Computed values

* sulfur-doped 2H-WSe2 (P63/mmc) at a doping concentration of 2.0×10²¹ cm⁻³ (6.25% of Se sites), bulk layered crystal, periodic array of neutral dopants, at the undoped r2SCAN+rVV10 lattice, no spin-orbit coupling: LAK on r2SCAN+rVV10 geometries (remark: not checked against measurements) no. of free carriers per dopant (host conduction or valence band) 0.00
* InP, P-on-In antisite next to substitutional C on the P site, charge 0, spin 1/2, about Cs symmetry, nucleus: C with 1 P at 1.79 Å and 3 In at 2.32 to 2.35 Å, part of the defect, 3.82 Å from the atom with the most spin: DD-PBE0 on HSE06 geometries isotropic HFCC for ¹³C 66.8 MHz, anisotropic ¹³C HFC A_aniso (A∥ = A_iso + 2A_aniso) 4.53 MHz, ∫(ρ↑ − ρ↓) dV over the atom's Voronoi cell 0.053 electrons
* bixbyite In2O3, substitutional Al on the In site next to substitutional Al on the In site, charge +1, spin 1/2, on the In site with 6 O at a mean 2.18 Å and the In site with 6 O at a mean 2.19 Å, about C1 symmetry, nucleus: In with 6 O at 2.11 to 2.32 Å, 2.32 Å from the atom with the most spin: r2SCAN on HSE06 geometries (remark: the isotropic part lacks core polarization) isotropic hyperfine coupling constant a_iso for ¹¹⁵In -221 MHz, axial component of the ¹¹⁵In hyperfine tensor, (A∥ − a_iso)/2 -4.79 MHz
* (2×2)-O/Ru(0001), 0.25 ML in hcp hollow sites, band of the umbrella of CH3 bonded to In (2 modes per cell) at the reacting site after the step InMe3 → InMe2* + Me*, 1.0 nm² cell: DFT (PBEsol) (remark: such values missed their lab check in r2SCAN+rVV10; another conformer than in r2SCAN+rVV10; the product may have lower forms) mean harmonic wavenumber weighted by IR intensity 1136 cm^-1